O3-CrKO2 | r2SCAN+U | calculated least direct gap: 3.25 eV